Calculated properties

formula & symmetry & system & theory & remark & result \\
\hline
niobium tungsten telluride (NbW$_{3}$Te$_{8}$) & No. 187 & - & rev-vdW-DF2 & doubtful & N(E) within ~0.4 eV of E$_{F}$ 0.284 states/eV per atom \\
aluminum hafnium niobium carbide (Al$_{4}$HfNbC$_{5}$) & No. 160 & - & revTPSS & - & N(E) within ~0.4 eV of E$_{F}$ 0.199 states/eV per atom \\
TiV3O8 & Cmmm & - & rev-vdW-DF2+U & - & N(E) within ~0.4 eV of E$_{F}$ 0.437 states/eV per atom; spin polarization near the Fermi level 100 %; largest on-site spin moment 1.200 μB \\
W$_{3}$TaSe$_{3}$Te$_{5}$ & No. 6 & - & r²SCAN+D3(BJ) & - & N(E) within ~0.4 eV of E$_{F}$ 0.289 states/eV per atom \\
Ge$_{2}$BiSb$_{3}$Se$_{8}$ & No. 6 & - & PBEsol & - & N(E) within ~0.4 eV of E$_{F}$ 0.353 states/eV per atom \\
tantalum niobium tungsten sulfide (Ta$_{2}$NbWS$_{8}$) & No. 10 & - & PW91 & - & N(E) within ~0.4 eV of E$_{F}$ 0.581 states/eV per atom \\
PtNi$_{4}$ intermetallic & No. 12 & treated as non-magnetic & PBE & doubtful & N(E) within ~0.4 eV of E$_{F}$ 1.967 states/eV per atom \\
HfCo$_{6}$Ge$_{4}$Si$_{2}$ & No. 187 & (11-20) in-plane biaxial strain of +1% & PBEsol & - & N(E) within ~0.4 eV of E$_{F}$ 0.692 states/eV per atom; strain energy 3.350 meV per atom; average in-plane normal stress (+ tensile, − compressive) 4.352 GPa \\